Calculations on the (110) facet of tetragonal BaCaZn [P4/nmm, tetragonal] (5.4 Å slab) with GGA-PBEsol yield a work function of 2.6 eV.
Calculations on a zinc-for-gallium substitution (site 1 of 3) in orthorhombic Ca2Pt3InGa4 [C222, orthorhombic] (1-in-12 replacement) with MACE-MPA-0 (machine-learned potential) yield a substitution energy of 0.3 eV.
With r²SCAN, we obtain for the (101) surface of Nb4GaGe [P4/mcc] (8.0 Å film) a mean distance to the nearest neighbour of 2.621 Å, a distance between the film's outermost nuclei of 6.553 Å and a shortest distance between two atoms of 2.567 Å.
Calculations on the (10-11) surface of Au4Zn [R-3m] (5.0 Å film) with HISS yield a density of states within about 0.2 eV of the Fermi level of 0.254 states/eV per atom.
Calculations on orthorhombic CaAg2TeSe4 [Imma, orthorhombic] with HSE06 (remark: doubtful: it includes the strain energy of another functional's geometry) yield a formation energy of -0.5 eV per atom.
Calculations on the (110) facet of tetragonal SrZrPd2 [P4/mmm, tetragonal] (4.8 Å slab) with LDA yield a work function of 2.4 eV.
With rev-vdW-DF2, we obtain for Zn2In4Se5S3 [Pm] (remark: doubtful: the gap is so narrow that the bands may be crossed or inverted) a computed band gap of 0.1 eV.
Calculations on the (11-20) facet of trigonal Nb3TiC2Ge2 [P3m1, trigonal] (7.9 Å slab) with HSE06 yield a computed band gap of 0.0 eV.
Calculations on an aluminum-for-zinc substitution (site 1 of 2) in tetragonal Mg8LaZn4 [I4/mmm, tetragonal] (1-in-16 replacement) with r²SCAN (remark: doubtful) yield a density of states within about 0.4 eV of the Fermi level of 0.306 states/eV per atom.
With vdW-DF-cx, we obtain for an indium-for-titanium substitution in monoclinic HfTiSe3Te [P2_1/m, monoclinic] (1-in-4 replacement) (remark: doubtful: it includes the strain energy of another functional's geometry) a substitution energy of 2.6 eV.
Calculations on the (10-10) facet of rhombohedral InNiF6 [R-3, rhombohedral] (4.4 Å slab) with r²SCAN yield a magnetic moment of 0.3 μB per atom.
With HSE06, we obtain for tetragonal TaFePt2 [I4/mmm, tetragonal] a density of states within about 0.2 eV of the Fermi level of 0.279 states/eV per atom, a spin polarisation near the Fermi level of -48.92 % and a largest spin moment on one atom of 3.187 μB.
Calculations on the (100) facet of tetragonal Ga4AlSb5 [I-4m2, tetragonal] (4.3 Å slab) with LDA yield an ionization energy of 5.1 eV.
With GGA-PBEsol, we obtain for the (11-20) facet of rhombohedral FeCo3Ni3 [R3m, rhombohedral] (6.1 Å slab) a surface energy of 2.8 J/m².
With MACE-MPA-0 (machine-learned potential), we obtain for a zinc-for-aluminum substitution in tetragonal TaW6Al [P4/mmm, tetragonal] (1-in-4 replacement) a substitution energy of 0.8 eV.
With OFR2, we obtain for the (101) facet of tetragonal Rh2NiAl3 [P4/mmm, tetragonal] (11.2 Å slab) (remark: doubtful: it includes the strain energy of another functional's geometry) a surface energy of 2.5 J/m².
With r²SCAN, we obtain for a (110) film of MnPd4Cu4 (slab thickness of about 11 Å, surface indexed in the ordered cell) a magnetic moment of 0.5 μB per atom.
Calculations on cubic Mn2RhGa [F-43m, cubic] with GGA-PBEsol (remark: not the ground state) yield a largest spin moment on one atom of 3.164 μB.
Calculations on the (100) facet of tetragonal CaPt2AlGe [P4/nmm, tetragonal] (4.1 Å slab) with r²SCAN yield a surface energy of 1.1 J/m².
With r²SCAN+D3(BJ), we obtain for a tantalum-for-zirconium substitution (next to 6 S) in trigonal Zr3S3Se2Te [P3m1, trigonal] (1-in-12 replacement) a lattice constant a of 3.720 Å, a lattice constant c of 18.42 Å, a mean distance from the doped site to its 6 nearest neighbours of 2.497 Å and a change in volume per atom of -1.571 %.
With r²SCAN, we obtain for the (101) facet of tetragonal TaPt [P4/mmm, tetragonal] (9.2 Å slab) a density of states within about 0.2 eV of the Fermi level of 0.733 states/eV per atom.
With r²SCAN, we obtain for a (110) film of V2MoMn (t ≈ 8 Å, outermost Mn atoms replaced with Fe) (remark: doubtful) a magnetic moment of 0.3 μB per atom.
With r²SCAN, we obtain for the (100) facet of orthorhombic Ti2RuCoSi2 [Pmn2_1, orthorhombic] (3.8 Å slab) a work function of 4.1 eV.
Calculations on a neutral vacancy on the vanadium sublattice in monoclinic Ti2VC2 [C2/m, monoclinic] (pure-element reservoirs, 30-atom supercell) with HSE06 (remark: doubtful: it includes the strain energy of another functional's geometry) yield a formation energy of 4.1 eV.
Calculations on the (10-10) facet of hexagonal Ca2Zn3Al [P6_3/mmc, hexagonal] (9.6 Å slab) with PET-OMat-S (machine-learned potential) yield a surface energy of 0.6 J/m².
Calculations on monoclinic AgBS2 [P2_1, monoclinic] with LDA yield a volume of 17 Å³ per atom.
With GGA-PBEsol, we obtain for rhombohedral Mg3Zn3SeO5 [R32, rhombohedral] a volume of 13 Å³ per atom.
Calculations on an antimony-for-nickel substitution in hexagonal NiCl2 [P6_3mc, hexagonal] (1-in-18 replacement) with r²SCAN+rVV10 yield a lattice constant a of 3.482 Å, a lattice constant c of 11.50 Å, a mean distance from the doped site to its 6 nearest neighbours of 2.621 Å and a change in volume per atom of 2.445 %.
With r²SCAN+SOC, we obtain for tetragonal MoPt2Ag [P4/mmm, tetragonal] a density of states within about 0.2 eV of the Fermi level of 0.536 states/eV per atom and a mean Fermi velocity of 5.448 10⁵ m/s.
With LDA, we obtain for a bismuth-for-tellurium substitution (site 5 of 5) in trigonal Be3Zn3SeTe5 [P3m1, trigonal] (1-in-15 replacement) a computed widest gap near the Fermi level of 0.338 eV and a computed gap between filled and empty levels of 0.000 eV.
With MACE-MPA-0 (machine-learned potential), we obtain for monoclinic Mo4Rh8Co3Ni [Cm, monoclinic] a transverse speed of sound in a polycrystal of 3.472 km/s and an elastic Debye temperature of 483.2 K.
With N12, we obtain for the (010) surface of CsCuAs [C2/m] (4.1 Å film) (remark: doubtful: it includes the strain energy of another functional's geometry) a surface energy of 0.5 J/m².